Calculations on the band of the O-H stretch of weakly hydrogen-bonded OH bonded to Si (one mode per cell) at the reacting site before the step O-H* + Si(nPr)Cl3 → O-SiCl3* + C3H8 on α-cristobalite SiO2(101) surface with 4.9 single silanol groups per nm² (computational cell 1.6 nm² in area) with rev-vdW-DF2 yield an average length of the stretching bonds of 0.981 angstrom.

Calculations on the band of the N-C stretch of CH3 bonded to N (mixed with the C-C stretch of CH3 bonded to C; the lower in wavenumber of 2 such; 3 modes per cell) at the reacting site after the step O-H* + Hf(NEtMe)4 → O-Hf(NEtMe)3* + HNEtMe on Si(100)-2×1 saturated with one OH and one H per dimer (OH groups aligned on one side of the row) (computational cell 1.2 nm² in area) with DFT (PBEsol) (remark: the product may have lower forms) yield an average length of the stretching bonds of 1.451 angstrom.